Calculated properties

crystal, case, functional, remark, result
amorphous Si3N4 with 4.3 NH2 and 4.3 NH per nm², "etch step (*N)3Si(NH2) + HF(g) + HF(g) → (*N)3SiF + HF(g) + NH3(g) (HF replacing NH2, with a second HF as the proton's relay), at a site where one Si atom starts bonded to N at 1.73, N at 1.73, N at 1.79, N at 1.79 Å, 1.16 nm² cell", r2SCAN+rVV10, "one patch of a glass that a learned potential made; one site of one small amorphous model; the saddle covers only a later part of the step; the surface is metastable, as it has a lower form", zero-point vibrational energy correction to the barrier from the adsorbed state 0.01 eV; ZPE correction to E_TS (referenced to separated reactants) 0.20 eV
α-cristobalite SiO2(101) with 4.9 single silanols per nm², "reaction Al-O-H* + ZrCl4 → Al-O-ZrCl3* + HCl (next cycle's ligand exchange; following O-H* + AlMe3 → O-AlMe2* + CH4 and then O-AlMe2* + H2O → O-AlMe(OH)* + CH4 and then O-AlMe(OH)* + H2O → O-Al(OH)2* + CH4; the grafted Al is bonded to one O and one OH of the surface), 1.63 nm² cell", r2SCAN+rVV10, the starting surface has a lower form, ΔE_ZPE for the forward barrier from the adsorbed state -0.13 eV; ZPE contribution to the barrier height measured from the separated reactants -0.07 eV; ZPE(adsorbed pre-reaction complex) − ZPE(separated reactants) 0.05 eV; ΔZPVE from isolated reactants to isolated products -0.09 eV
bare p(2×2)-reconstructed Si(100) with tilted dimers, "reaction Si(OEt)4 → Si(OEt)3* + OEt* (dissociative adsorption), simulation cell of area 1.18 nm²", r2SCAN+rVV10, -, ΔE_ZPE for the forward barrier from the adsorbed state 0.00 eV; ZPE contribution to the barrier height measured from the separated reactants -0.01 eV; ZPE(adsorbed pre-reaction complex) − ZPE(separated reactants) 0.00 eV; zero-point correction to the overall reaction energy from separated reactants to product 0.00 eV
"mono-H-terminated Ge(111), one H per top-layer Ge", "etch step (*Ge)3GeCl + H2O(g) → (*Ge)2GeCl(OH) + *GeH (H2O breaking the Ge-Ge back bond), cell area 1.25 nm²", r2SCAN+rVV10, -, zero-point vibrational energy correction to the barrier from the adsorbed state -0.13 eV; ZPE correction to E_TS (referenced to separated reactants) -0.07 eV; zero-point energy change upon adsorption prior to reaction 0.05 eV; difference in zero-point vibrational energy between the product and the separated reactants 0.00 eV
clean GaAs(110) (ε_∥ = −3.0%), "reaction PH3(g) → PH2* + H* (dissociative adsorption; PH2 goes to the Ga atom and H to the As atom) at two bonded surface atoms (bare Ga and bare As), surface supercell of 1.27 nm²", r2SCAN+rVV10, -, "zero-point correction to E_a from the adsorbed state -0.12 eV; zero-point vibrational energy (ZPVE) correction to the TS energy, relative to the separated reactants -0.04 eV; ZPE shift of the initial-state adsorption energy (before reaction) 0.08 eV; zero-point vibrational contribution to the energy of reaction, with the separated reactants as the zero of energy and the product as the final state 0.03 eV"
"hydroxylated α-Al2O3(0001), with 15.3 bridging OH per nm²", "reaction O-H* + O-W(NtBu)2(NMe2)* → (O)2W(NtBu)2* + HNMe2 (later ligand exchange; following O-H* + W(NtBu)2(NMe2)2 → O-W(NtBu)2(NMe2)* + HNMe2; the grafted W is bonded to one O and two OH of the surface), 1.37 nm² cell", r2SCAN+rVV10, -, zero-point correction to the activation barrier -0.11 eV